| Crystal | Space group | Case | Theory | Remark | Result |
|---|---|---|---|---|---|
| Sr2CaPd3Sb4 | P-4m2 | - | HSE03 | - | N(E) within ~0.4 eV of E_F 0.380 states/eV per atom |
| HfTi4NbN6 | Pm | neutral V(N) (next to 1 Hf and 5 Ti), 24 atoms per supercell | HSE06 | - | N(E) within ~0.4 eV of E_F 0.310 states/eV per atom |
| Ca5Zn2Al | Fmmm | Hg(Zn), 1 out of 8 | HSE06 | - | N(E) within ~0.4 eV of E_F 0.587 states/eV per atom |
| TiTaCo2Al4 | Pmm2 | - | r2SCAN | - | N(E) within ~0.4 eV of E_F 0.459 states/eV per atom |
| AuTlSb | Pna21 | - | N12 | - | N(E) within ~0.4 eV of E_F 0.324 states/eV per atom |
| YFeSi | P4/nmm | neutral V(Y), 24 atoms per supercell | vdW-DF3-opt1 | - | N(E) within ~0.4 eV of E_F 0.912 states/eV per atom |
| Pd3S8 | R-3 | - | BEEF-vdW | - | N(E) within ~0.4 eV of E_F 0.484 states/eV per atom |
| HfGe2BiO8 | I-4m2 | - | mBEEF | - | N(E) within ~0.4 eV of E_F 0.138 states/eV per atom |
| Si7C3 | I-4m2 | neutral V(C) (site 2 of 2), 50 atoms per supercell | r2SCAN | - | N(E) within ~0.4 eV of E_F 0.153 states/eV per atom |
| TaNbMo2C2 | P3m1 | neutral C vacancy (next to 3 Mo and 3 Nb), 24-atom cell | LDA | - | N(E) within ~0.4 eV of E_F 0.552 states/eV per atom |
| Ta10MoWCo8 | I4/mmm | - | r2SCAN | - | N(E) within ~0.4 eV of E_F 1.085 states/eV per atom; E_mix (ref. Ta5MoCo4 and Ta5WCo4, both P4/mmm) 0.064 meV/atom |
| La2GaSi3 | Fmmm | - | r2SCAN | - | N(E) within ~0.4 eV of E_F 0.567 states/eV per atom |
| Ta2Pd9Au | P4/mmm | neutral Pd(Ta), 24 atoms per supercell | rSCAN | - | N(E) within ~0.4 eV of E_F 0.637 states/eV per atom |
| Hf4TiCN4 | I4/m | - | TM | - | N(E) within ~0.4 eV of E_F 0.330 states/eV per atom |
| ZrW2MoS8 | Cm | neutral V(S) (site 4 of 4), 24 atoms per supercell | rVV10 | doubtful: it relaxed to a cell whose proportions differ from the given one's by over 8% | N(E) within ~0.4 eV of E_F 0.320 states/eV per atom |
| HfZrIr4Zn2 | P4/mmm | neutral Hf-on-Zr antisite, 32-atom cell | PBEsol | doubtful | N(E) within ~0.4 eV of E_F 0.197 states/eV per atom |